First-principles data

In2HgPtBa [I4mm, tetragonal] / r2SCAN+rVV10 / magnetization M: 0.0 μ_B/atom
ZnYAsO [P4/nmm, tetragonal] / r2SCAN+rVV10 / magnetization M: 0.0 μ_B/atom
Ni3Cs2P3 [P-6m2, hexagonal] / r2SCAN+rVV10 / magnetization M: 0.0 μ_B/atom
Al2Hf3 [P42/mnm, tetragonal] / r²SCAN / magnetization M: 0.0 μ_B/atom
zirconyl sulfate [C2/c, monoclinic] / r²SCAN / magnetization M: 0.0 μ_B/atom
ZrCuCsCl6 [R3m, rhombohedral] / r2SCAN+rVV10 / magnetization M: 0.0 μ_B/atom
rosiaite-type lead metaantimonate / r2SCAN+rVV10 / magnetization M: 0.0 μ_B/atom
CuLa2RbTe4 [Cmcm, orthorhombic] / r²SCAN / magnetization M: 0.0 μ_B/atom
In2Li2SiSe4 [Ibam, orthorhombic] / r2SCAN+rVV10 / magnetization M: 0.0 μ_B/atom
Rb5LaO4 [Pmmn] / r²SCAN / magnetization M: 0.0 μ_B/atom
germanium dibromide [P-3m1, trigonal] / r2SCAN+D4 / magnetization M: 0.0 μ_B/atom
MnMo7 [Im-3m, cubic] / r²SCAN / magnetization M: 0.3 μ_B/atom